DFT results

DFT-r2SCAN predicts that BeCd3SeTe3 [Cm] has a volume of 30 Å³ per atom.
DFT-HSE06 gives In4S4TeSe [Imm2] (remark: doubtful: it includes the strain energy of another functional's geometry) a formation energy of -0.6 eV per atom.
DFT-r2SCAN predicts that ZrAu [P4/nmm] has a resistivity from phonons at 300 K (in the basal plane) of 14.04 μΩ cm, a resistivity from phonons at 300 K (along c) of 21.00 μΩ cm, an electron-phonon coupling constant λ of 0.267 and an electrons' mean free path at 300 K of 8.957 nm.
DFT-r2SCAN gives Nb2CuC MAX phase a density of states within about 0.2 eV of the Fermi level of 0.643 states/eV per atom.
DFT (LDA) gives Sc3Ga [Pm-3m] a formation energy of -0.4 eV per atom.
DFT-r2SCAN predicts that TiPt2S6 [C2/m] (remark: doubtful) has a mean electron effective mass of 0.52 electron masses.
HISS gives Sn2Si3 [R3m] a calculated band gap of 0.6 eV.
DFT-PBEsol predicts that TlMgBiBr6 [P312] has an elastic constant C13 of 12.43 GPa, an elastic constant C33 of 14.55 GPa, an elastic constant C44 of 7.50 GPa, a Poisson's ratio (Hill average) of 0.336, a longitudinal speed of sound in a polycrystal of 2.238 km/s and a transverse speed of sound in a polycrystal of 1.112 km/s.